Computed values

HSE06 predicts that Se substituting for P (site 3 of 4) in Hf4Ni3P8 (space group P-4m2) (6.25% Se) has a D(E) averaged from about 0.4 eV below to about 0.4 eV above E_F of 0.261 states/eV per atom.
r2SCAN predicts that a neutral O interstitial defect in HfTa5Mo6 (space group Immm) (24-atom cell) has a D(E) averaged from about 0.4 eV below to about 0.4 eV above E_F of 0.716 states/eV per atom.
r²SCAN+rVV10 gives a neutral Au vacancy defect in Ni4AuGa3 (space group P4/mmm) (32-atom cell) a D(E) averaged from about 0.4 eV below to about 0.4 eV above E_F of 0.495 states/eV per atom.
optB88-vdW gives Rh at the Ta position in tantalum diboride (TaB2) (space group P-3m1) (1 in 18) a D(E) averaged from about 0.4 eV below to about 0.4 eV above E_F of 0.272 states/eV per atom.
PBEsol predicts that Ba2CaRuSe6 (space group C2/m) has a D(E) averaged from about 0.4 eV below to about 0.4 eV above E_F of 0.677 states/eV per atom, a spin polarisation of the electronic states near the Fermi level of -2.06 % and a max. atomic spin moment m_s of 0.075 μ_B.
HISS predicts that a neutral Ti vacancy defect (site 2 of 4) in Ti2CuAl (space group P3m1) (32-atom cell) has a D(E) averaged from about 0.4 eV below to about 0.4 eV above E_F of 0.611 states/eV per atom.
r²SCAN+rVV10 predicts that Ga substituting for Si in Sc2Ni2Si (space group Immm) (16.7% Ga) has a D(E) averaged from about 0.4 eV below to about 0.4 eV above E_F of 0.688 states/eV per atom.
OFR2 gives a neutral Mo interstitial in WMo3C2 (space group P2) (24-atom cell) a D(E) averaged from about 0.4 eV below to about 0.4 eV above E_F of 0.525 states/eV per atom.
PBEsol predicts that Ru substituting for Rh in Ti2Rh (space group I4/mmm) (1 in 9) has a D(E) averaged from about 0.4 eV below to about 0.4 eV above E_F of 0.663 states/eV per atom.
optB88-vdW gives Se substituting for Te in Pd2BiTe3 (space group P-3m1) (1 in 18) a D(E) averaged from about 0.4 eV below to about 0.4 eV above E_F of 0.480 states/eV per atom.
HSE06 gives a neutral Cu antisite on the Ag site in Ag2CuSnSe4 (space group I-42m) (32-atom cell) a D(E) averaged from about 0.4 eV below to about 0.4 eV above E_F of 0.432 states/eV per atom.
PBEsol predicts that Co substituting for Zn in TaNiCuZn (space group F-43m) (1 in 8) has a D(E) averaged from about 0.4 eV below to about 0.4 eV above E_F of 0.548 states/eV per atom, a spin polarisation of the electronic states near the Fermi level of -3.09 %, a net spin magnetization integrated over the cell of 1.066 μ_B and a max. atomic spin moment m_s of 1.175 μ_B.
BEEF-vdW predicts that Sc4Sn2N (space group I4/mmm) has a D(E) averaged from about 0.4 eV below to about 0.4 eV above E_F of 0.677 states/eV per atom.
PBEsol predicts that BaSrZn2Sn2 (space group P-3m1) has a D(E) averaged from about 0.4 eV below to about 0.4 eV above E_F of 0.334 states/eV per atom.
SOGGA gives Pd at the Ni position (site 1 of 2) in HfTaNi6 (space group P-6m2) (1 in 18) a D(E) averaged from about 0.4 eV below to about 0.4 eV above E_F of 0.448 states/eV per atom.
PBEsol gives Zr3Co2Ga4 (space group P-6) a D(E) averaged from about 0.4 eV below to about 0.4 eV above E_F of 0.562 states/eV per atom.
PBEsol predicts that Mg5ZnIn2 (space group C2/m) has a D(E) averaged from about 0.4 eV below to about 0.4 eV above E_F of 0.381 states/eV per atom.
r²SCAN+SOC predicts that a neutral Mg vacancy defect in Mg2Pt3Pd8 (space group P-1) (26-atom cell) has a D(E) averaged from about 0.4 eV below to about 0.4 eV above E_F of 1.110 states/eV per atom.
r2SCAN predicts that CsCl-type CoFe has a D(E) averaged from about 0.4 eV below to about 0.4 eV above E_F of 0.471 states/eV per atom, a spin polarisation of the electronic states near the Fermi level of -48.09 % and a max. atomic spin moment m_s of 2.978 μ_B. Measurements on it find an ordered moment of 3 μB (B2, for Fe, ordered alloy, approximate value, polarised neutron diffraction).
LDA gives Nb3CN2 (space group P21) a D(E) averaged from about 0.4 eV below to about 0.4 eV above E_F of 0.354 states/eV per atom.
PBEsol gives a neutral B vacancy defect (site 1 of 2) in La3B4 (space group Immm) (35-atom cell) a D(E) averaged from about 0.4 eV below to about 0.4 eV above E_F of 0.695 states/eV per atom.
MS1 predicts that a neutral H interstitial in Zr6VSb2 (space group P31m) (27-atom cell) has a D(E) averaged from about 0.4 eV below to about 0.4 eV above E_F of 0.830 states/eV per atom.
PBEsol gives Mg at the Cr position (site 1 of 2) in ScVCr2O6 (space group R3) (1 in 8) a D(E) averaged from about 0.4 eV below to about 0.4 eV above E_F of 0.376 states/eV per atom, a spin polarisation of the electronic states near the Fermi level of -84.40 %, a net spin magnetization integrated over the cell of 14 μ_B and a max. atomic spin moment m_s of 2.334 μ_B.
vdW-DF3-opt1 predicts that Ta at the Ti position in HfTiGe4 (space group C2/m) (1 in 6) has a D(E) averaged from about 0.4 eV below to about 0.4 eV above E_F of 0.568 states/eV per atom.